formula, symmetry, system, theory, result
Cu2NiTiO4, Pbcm, -, r2SCAN+U, net moment 0.00 μB/atom
Sc2TcCu, Fm-3m, spin-orbit: if heavy, r²SCAN, "phonon-limited resistivity at 300 K along the best direction in r2SCAN, with any correction for spin-orbit coupling 11.53 μΩ cm; ratio of the highest to the lowest resistivity by direction in r2SCAN, with any correction for spin-orbit coupling 1.00; phonon-limited resistivity at 77 K by Ziman's formula 1.58 μΩ cm; rise of the phonon-limited resistivity with temperature at 300 K in r2SCAN, with any correction for spin-orbit coupling 0.371 % per K; Drude lifetime of the electrons at 300 K in r2SCAN, with any correction for spin-orbit coupling 21.7 fs; plasma energy in r2SCAN, with any correction for spin-orbit coupling 4.42 eV"